DFT results

According to optB88-vdW//rev-vdW-DF2, the decomposition of SiH2I2* to SiHI2* + H* over Ni/Si-terminated NiSi(111) in the presence of preadsorbed atomic chlorine (6.9 atoms/nm²) (slab area 1.16 × 10⁻¹⁴ cm² per cell) (remark: not checked against measurements; it may split as it lands; the layer rearranges into a higher form than its reference, and a lower one may exist) has an energy change of the surface reaction, each species adsorbed on its own of 0.45 eV. According to r2SCAN, Pt on Al's site in α-Al2O3 in R-3c (net spin 1 μB at charge 0 and 2 μB at charge -1) has a mass-weighted atomic displacement between the relaxed 0 and -1 charge states of 2.25 amu^½ Å and a ΔR_max between charge states 0 and -1 of 0.14 angstrom. According to r2SCAN+rVV10 on rev-vdW-DF2 geometries, an ordered monolayer of the thiol C7H8S (R-SH → RS* + ½ H2, R = benzyl) on Al(111) (clean surface) (remark: this kind of calculation missed its lab check) has a surface density that minimises the energy per adsorbed molecule (3.63, 4.15 and 4.84 compared) of 3.63 molecules/nm². At the HSE06 level, Fe(i) in wurtzite gallium nitride in P6_3mc, hexagonal (spin-polarized, total moment 5 μB at charge state +3 and 4 μB at charge state +2) (remark: such energies were too low in their lab check) shows a vertical emission energy for radiative electron capture at charge state +3 of 2.54 eV and a vertical photoionisation energy for hole release from charge state +3 of 0.68 eV. At the harmonic transition-state theory on optB88-vdW//rev-vdW-DF2 level, CH3OH(ads) → CH3O(ads) + H(ads) on Ru(10-15) at a PhEt precoverage of 1.8 nm⁻² (1.69 nm² cell, PhEt: ethylbenzene) (remark: the same calculation in rev-vdW-DF2 missed its lab check on clean surfaces' barriers; any barrier to entering the layer is left out) shows a log10(reaction probability per collision from the gas) at 300 °C, site blocking by the layer ignored of -0.2. According to transition-state theory on ωB97M-V//r2SCAN+rVV10, the ligand transfer O* + SOF2 → O-SOF* + F*, which hands F to a top In atom (originally bonded to 5 O) on (111)-oriented bixbyite In2O3 with a clean surface (periodic surface cell, 1.78 nm² in area) (remark: not checked against measurements; a higher saddle may lie on the way) has a base-10 logarithm of the forward rate per unoccupied site in s⁻¹, from the gas at 1 Torr, 250 °C of 0.1 and a base-10 logarithm of the forward rate per unoccupied site in s⁻¹, from the gas at 1 Torr, 350 °C of 0.2. According to ωB97M-V//r2SCAN+rVV10, the reaction O-SiHMe(OEt)* + O3 → O-SiMe(OEt)(OOOH)* (oxidant's insertion; following O-H* + SiHMe(OEt)2 → O-SiHMe(OEt)* + EtOH; the grafted Si is bonded to one O of the surface) on OH-terminated α-cristobalite SiO2(101), 4.9 single SiOH/nm² (slab model with a 1.63 nm² lateral cell) (remark: not checked against measurements; one determinant describes ozone poorly) has an E_a from the adsorbed state of 0.69 eV, an E_TS − E(separated reactants) of 0.41 eV, an energy barrier of the reverse step of 4.52 eV and an overall energy barrier (largest rise from any state to a later one) of 0.69 eV. According to HSE06, interstitial Ti in zinc-blende GaAs in F-43m (charge +1, spin 3/2, about Td symmetry, nucleus: Ti with 4 Ga at 2.63 Å and 6 As at 2.85 Å, part of the defect and with the most spin) has an integrated spin magnetization in the atom's Voronoi volume of 2.078 electrons, an integrated s spin density inside the atomic PAW sphere of 0.015 electrons, a p-orbital spin population in the atom's PAW sphere of 0.017 electrons and a d-orbital spin population in the atom's PAW sphere of 1.735 electrons. At the r2SCAN ΔSCF on HSE06 geometries level, a Si atom (bonded to 4 O at 1.56 to 1.69 Å; 2.9 Å from the defect's centre; 1.0 Å into the amorphous SiO2 from the interface) at an O vacancy with added Cl (charge +1; 0.1 Å into the amorphous SiO2 from the interface) in a stack of orthorhombic Hf0.5Zr0.5O2(100) on amorphous SiO2 (remark: atoms' shifts narrowly missed their lab check; one small model of the interface; the alloy is an ordered stand-in; the frozen core made Si's shifts 12% too large in test molecules) shows a Si 2p core-level shift relative to the same atom in the defect-free structure of 0.52 eV. According to PBEsol on r2SCAN geometries, an additional nickel atom in an amorphous SiBCN matrix containing 8% hydrogen (electron chemical potential at midgap) (remark: not checked against measurements; the glass is a bond-switching model; the guest binds to a flaw of the glass in some cells) has a thermodynamically stable charge state of 0.00 e. At the rev-vdW-DF2 level, the reaction BH2OC(CF3)(CHC(CF3)(O))* → BHOC(CF3)(CHC(CF3)(O))* + H* on Rh(100) (remark: not checked against measurements; a lower, chelated state may have been missed) shows an energy change of the surface reaction, each species adsorbed on its own of -0.49 eV. According to HSE06, V_O with added H near the a-SiO2/a-InGaZnO4 interface (within non-crystalline InGaZnO4, 3.1 Å from interface no. 2) (remark: one site in one model; a lower structure may be missing; the passivant doesn't stay bonded at the defect; an unsure charge correction; its depth differs with its charge; not checked against measurements) has an E_bind of H (isolated-atom reference, positive = stable against loss of the atom), E_F at the amorphous InGaZnO4 VBM of 5.19 eV and a binding energy with respect to atomic H (positive = exothermic binding) at E_F = E_V + E_g/2 of amorphous InGaZnO4 of 3.88 eV.